Calculated properties

Formula & Space group & Case & Method & Result \\
\hline
HfV2C2 & Immm, No. 71 & lattice parameters set to TiV2C2 values & PBEsol+DMFT & largest lasting magnetic moment of any d shell in the paramagnetic regime 0.099 μB; largest instantaneous d-shell moment m_inst 1.734 μB; quasiparticle mass renormalisation 1.152 \\
InAl3PSb3 & Pmm2 & - & r²SCAN & ΔHf -0.30 eV atom⁻¹ \\
Ac2SeTeF2 & P-3m1, No. 164 & - & SevenNet-l3i5 (machine-learned potential) & ΔHf -2.86 eV atom⁻¹ \\
In2Al3NP4 & R3m & on the lattice of Ga2Al3NP4 & GW (G0W0 from HSE06) & calculated smallest valence-to-conduction band gap at the same k-point 0.871 eV \\
Sn2Hg2SeTe3 & R-3m & on the lattice of Pb2Hg2SeTe3 & PBEsol & electronic DOS in a window of about ±0.2 eV centered on the Fermi energy 0.343 states/eV per atom \\
ordered Zr1.5Ti1.5Pb & P-6m2, No. 187 & - & r²SCAN & ΔHf -0.13 eV atom⁻¹ \\
PtAgF6 & R-3, No. 148 & - & r²SCAN & V/N 13.6 Å^3/atom \\
SbCl5 & P21/c, No. 14 & P = 4 GPa & r2SCAN+D3(BJ) & lowest optical-branch frequency at the BZ center (negative for an imaginary mode) 40.78 cm⁻¹ \\